BaAg2SnS4 (I222), shear strain of +6.75% between the [100] and [010] directions
functional: GLLB-SC
hole mass (harmonic mean over directions): 0.525 m_e

willemite-II trisilicon tetranitride, +3% (001) biaxial strain
functional: PBEsol
remark: doubtful
hole mass (harmonic mean over directions): 1.355 m_e

Sr2GaSbO6 (Fm-3m)
functional: PBEsol
remark: doubtful
hole mass (harmonic mean over directions): 0.942 m_e

ScCu2AlO4 (P-3m1)
functional: SCAN
remark: doubtful
hole mass (harmonic mean over directions): 1.273 m_e

KCNS (Pbcm)
functional: LAK
remark: doubtful
hole mass (harmonic mean over directions): 1.461 m_e

BaAl2ZrO6 (P4/mmm)
functional: SCAN
hole mass (harmonic mean over directions): 1.962 m_e

ordered GaSe0.75S0.25 (P3m1), under uniaxial strain of +1% in the [1-100] direction
functional: PBE+D3(BJ)
hole mass (harmonic mean over directions): 0.237 m_e
energy relative to the unstrained cell: 0.549 meV/atom
uniaxial stress, positive in tension: 0.850 GPa

ordered CdS0.75Se0.25 (P-43m), under uniaxial strain of -2% in the [110] direction
functional: GLLB-SC
hole mass (harmonic mean over directions): 0.353 m_e